Simulation summary

| crystal | space group | case | functional | result |
|---|---|---|---|---|
| chalcopyrite MgGeAs2 | - | substitutional aluminum on the germanium site (Al(Ge)) | the study of a defect (r2SCAN, against HSE06's band edges) | ΔHf of the defect at EF = E_VBM + Eg/2 in its most favorable growth limit 0.28 eV |
| Cu10Hg3Zn2Sn5S20 | No. 5 | native zinc interstitial (Zn(i)) | the study of a defect (r2SCAN, against HSE06's band edges) | ΔHf of the defect at EF = E_VBM + Eg/2 in its most favorable growth limit 2.09 eV; midgap interstitial formation energy E_form relative to the elemental phase 0.61 eV |
| monoclinic HfO2 | - | substitutional magnesium on the hafnium site (Mg(Hf)) | the study of a defect (r2SCAN, against HSE06's band edges, with one trapped carrier's self-interaction removed) | ΔHf of the defect at EF = E_VBM + Eg/2 in its most favorable growth limit 0.05 eV |
| HgGa4P4Se | R3m | Cr on Ga's site | the study of a defect (r2SCAN, against HSE06's band edges) | ΔHf of the defect at EF = E_VBM + Eg/2 in its most favorable growth limit 1.48 eV |
| AgZn3InS5 | No. 1 | interstitial hydrogen (H(i)) | the study of a defect (r2SCAN, against HSE06's band edges) | ΔHf of the defect at EF = E_VBM + Eg/2 in its most favorable growth limit 1.20 eV |
| Sr4Sn4O11 | No. 1 | interstitial hydrogen (H(i)) | the study of a defect (r2SCAN, against HSE06's band edges) | ΔHf of the defect at EF = E_VBM + Eg/2 in its most favorable growth limit 0.63 eV |
| ilmenite-type ZnTiO3 | No. 148 | interstitial nitrogen (N(i)) | the study of a defect (r2SCAN, against HSE06's band edges) | ΔHf of the defect at EF = E_VBM + Eg/2 in its most favorable growth limit 5.60 eV; midgap interstitial formation energy E_form relative to the elemental phase 4.57 eV |
| ZnIn4P4S | R3m | interstitial Na | the study of a defect (r2SCAN, against HSE06's band edges) | ΔHf of the defect at EF = E_VBM + Eg/2 in its most favorable growth limit 0.01 eV; midgap interstitial formation energy E_form relative to the elemental phase -1.01 eV |
| ordered Hg0.25Cd0.75S | No. 215 | interstitial beryllium (Be(i)) | the study of a defect (r2SCAN+rVV10, against HSE06's band edges) | ΔHf of the defect at EF = E_VBM + Eg/2 in its most favorable growth limit 1.30 eV; midgap interstitial formation energy E_form relative to the elemental phase -0.69 eV |
| Rb2US4 | No. 139 | interstitial lithium (Li(i)) | the study of a defect (r2SCAN+rVV10, against HSE06's band edges) | ΔHf of the defect at EF = E_VBM + Eg/2 in its most favorable growth limit 0.55 eV; midgap interstitial formation energy E_form relative to the elemental phase -1.67 eV |
| Zn2GaO2N | No. 36 | native zinc interstitial (Zn(i)) | the study of a defect (r2SCAN, against HSE06's band edges) | ΔHf of the defect at EF = E_VBM + Eg/2 in its most favorable growth limit 1.63 eV; midgap interstitial formation energy E_form relative to the elemental phase 1.63 eV |
| ordered Sr0.75Ca0.25O | No. 221 | interstitial sulfur (S(i)) | the study of a defect (r2SCAN, against HSE06's band edges) | ΔHf of the defect at EF = E_VBM + Eg/2 in its most favorable growth limit 4.07 eV; midgap interstitial formation energy E_form relative to the elemental phase 2.69 eV |
| La3Al5O12 garnet | - | interstitial carbon (C(i)) | the study of a defect (r2SCAN, against HSE06's band edges) | ΔHf of the defect at EF = E_VBM + Eg/2 in its most favorable growth limit 5.03 eV; midgap interstitial formation energy E_form relative to the elemental phase 5.03 eV |
| MgTiN2 | No. 166 | substitutional antimony on the titanium site (Sb(Ti)) | the study of a defect (r2SCAN, against HSE06's band edges) | ΔHf of the defect at EF = E_VBM + Eg/2 in its most favorable growth limit 1.97 eV |
| BeZnGe2As4 | No. 121 | interstitial fluorine (F(i)) | the study of a defect (r2SCAN, against HSE06's band edges) | ΔHf of the defect at EF = E_VBM + Eg/2 in its most favorable growth limit 3.01 eV; midgap interstitial formation energy E_form relative to the elemental phase -1.85 eV |
| MgO | No. 225 | native oxygen interstitial (O(i)) | the study of a defect (r2SCAN, against HSE06's band edges) | ΔHf of the defect at EF = E_VBM + Eg/2 in its most favorable growth limit 3.80 eV; midgap interstitial formation energy E_form relative to the elemental phase 2.70 eV |
| ordered CdTe0.875Se0.125 | No. 216 | interstitial chlorine (Cl(i)) | the study of a defect (r2SCAN+rVV10, against HSE06's band edges) | ΔHf of the defect at EF = E_VBM + Eg/2 in its most favorable growth limit 1.66 eV; midgap interstitial formation energy E_form relative to the elemental phase 0.03 eV |
| ordered Ge0.1875Si0.8125 | No. 1 | substitutional cadmium on the germanium site (Cd(Ge)) | the study of a defect (r2SCAN, against HSE06's band edges) | ΔHf of the defect at EF = E_VBM + Eg/2 in its most favorable growth limit 2.33 eV |
| Bi3InO6 | No. 148 | interstitial lithium (Li(i)) | the study of a defect (r2SCAN, against HSE06's band edges, with one trapped carrier's self-interaction removed) | ΔHf of the defect at EF = E_VBM + Eg/2 in its most favorable growth limit 0.62 eV; midgap interstitial formation energy E_form relative to the elemental phase -1.49 eV |
| ordered MgSe0.75S0.25 | No. 160 | interstitial hydrogen (H(i)) | the study of a defect (r2SCAN+rVV10, against HSE06's band edges) | ΔHf of the defect at EF = E_VBM + Eg/2 in its most favorable growth limit 2.03 eV |
| Al2SiTe | No. 122 | interstitial cobalt (Co(i)) | the study of a defect (r2SCAN, against HSE06's band edges) | ΔHf of the defect at EF = E_VBM + Eg/2 in its most favorable growth limit 2.93 eV; midgap interstitial formation energy E_form relative to the elemental phase 1.37 eV |
| BeZnSn2As4 | I-4 | Co on Sn's site | the study of a defect (r2SCAN, against HSE06's band edges) | ΔHf of the defect at EF = E_VBM + Eg/2 in its most favorable growth limit 1.40 eV; defect formation energy at mid-gap on the lowest-energy site under the most favorable growth conditions 1.40 eV |
| Ag3Hg2In3Te8 | No. 81 | interstitial hydrogen (H(i)) | the study of a defect (r2SCAN+rVV10, against HSE06's band edges) | ΔHf of the defect at EF = E_VBM + Eg/2 in its most favorable growth limit 1.47 eV |
| MgSiAsP | No. 24 | interstitial gold (Au(i)) | the study of a defect (r2SCAN, against HSE06's band edges) | ΔHf of the defect at EF = E_VBM + Eg/2 in its most favorable growth limit 1.35 eV; midgap interstitial formation energy E_form relative to the elemental phase 1.16 eV |